revTPSS gives a neutral vacant tellurium site (site 3 of 3) in Pb8Se3Te5 (Pmm2) (calculated in a cell of 32 atoms) (remark: doubtful) a calculated largest spacing between adjacent energy levels near the Fermi level of 0.281 eV.
vdW-DF3-opt2 predicts that the (100) surface of Ti3Co (Imm2) (8.6 Å thick film) has a calculated band gap of 0.0 eV. In the lab, bulk Ti3Co (phase not stated) shows a band gap of 0 eV (a metal, no gap).
PBEsol+DMFT predicts that Fe2Co (P-3m1) has a largest screened d-shell local moment in the paramagnetic phase of 1.921 μB and a maximum equal-time d-shell moment of 2.419 μB.
GGA-PBEsol gives the (11-20) surface of Zr2PbC (P63/mmc) (5.1 Å film) (remark: doubtful) a near-Fermi-level density of states (DOS, window half-width ≈ 0.2 eV) of 0.674 states/eV per atom.
AM05 predicts that a neutral Si vacancy in HfPt2Si2 (I4/mmm) (25-atom cell) has a near-Fermi-level density of states (DOS, window half-width ≈ 0.4 eV) of 0.498 states/eV per atom.
GGA-PBEsol gives MgGa5 (C2/m) an average volume per atom of 18 Å³/atom.
SevenNet-l3i5 (machine-learned potential) gives calcium replacing strontium in rock-salt strontium monoxide (Fm-3m) (1 out of 16) a ΔE_sub of -0.2 eV.
r²SCAN predicts that the (100) surface of Ca2MgPAs (Cmc2_1) (8.4 Å thick film) has an E_vac − E_VBM of 3.8 eV.
HISS predicts that TiNb2Mo6 (P-1) has a near-Fermi-level density of states (DOS, window half-width ≈ 0.2 eV) of 0.472 states/eV per atom.
HSE predicts that Ni2HfGe2 (P4/nmm) (remark: doubtful: it includes the strain energy of another functional's geometry) has an E_form of -0.5 eV atom⁻¹.
r²SCAN gives NiZn2Al6 (P-62m) an E_form of -0.1 eV atom⁻¹.
r2SCAN+rVV10 predicts that the (11-20) surface of SnC (tin monocarbide) (R-3m) (3.5 Å thick film) has a work function φ of 3.7 eV.
DFT-LDA predicts that the (110) surface of BaIr8P4 (I4/m) (22.0 Å thick film) has a work function φ of 5.3 eV.
HSE predicts that the (001) surface of Na3NbSe4 (I-43m) (7.4 Å thick film) has a surface energy of 0.2 J m-2.
TPSSh predicts that mercury replacing sodium in N-phase sodium metaniobate (1 out of 8) has a calculated largest spacing between adjacent energy levels near the Fermi level of 2.344 eV, a calculated occupied-unoccupied gap of 0.926 eV, a total magnetization of the cell of 1 μB and a largest single-site spin moment (m_max) of 0.463 μB. When undoped NaNbO3 (Pbcm) is measured, the band gap is 3.4 eV (photoconductivity).
SevenNet-l3i5 (machine-learned potential) gives P substituting for O (next to 1 Mg and 3 Ti) in karrooite (MgTi2O5) (Cmcm) (1 in 30) a ΔE_sub of 6.6 eV.
GGA-PBEsol predicts that the (11-20) surface of Fe2Co3Pd3 (P3m1) (4.0 Å thick film) has a mean nearest-neighbour distance of 2.397 Å, a film thickness (nucleus to nucleus) of 2.782 Å and a minimum atomic pair distance r_min of 2.214 Å.
HSE gives Sc substituting for Y in 2H-YCuO2 (P63/mmc) (1 in 8) a calculated largest spacing between adjacent energy levels near the Fermi level of 3.903 eV and a calculated occupied-unoccupied gap of 3.903 eV. When undoped YCuO2 (phase not stated) is measured, the optical gap is 3.5 eV.
r2SCAN+rVV10 predicts that the (10-10) surface of NaTl2CrCl6 (P-3m1) (11.9 Å thick film) has an EA of 4.1 eV.
GGA-PBEsol predicts that ZrGeO4 (zirconium orthogermanate) (I4_1/amd) has a frequency of the lowest Γ-point optical mode (negative values denote imaginary frequencies) of 99.05 cm^-1.
r²SCAN gives the (11-20) surface of Ba2Pd6GaAl (R-3) (13.3 Å thick film) a work function φ of 3.6 eV.
N12 predicts that Cu2ZnSiS2Te2 (Fmm2) has a hole effective mass (harmonic mean over directions) of 0.425 mₑ.
GW (G₀W₀@PBEsol) predicts that the (001) surface of Li2O (P42/mnm) (9.2 Å film) has a calculated band gap of 5.4 eV. In the lab, bulk Li2O (Fm-3m) shows a band gap of 8.0 eV (single crystal).
MACE-MPA-0 (machine-learned potential) gives Mg2Zn3S4Se (Cm) an average volume per atom of 22 Å³/atom.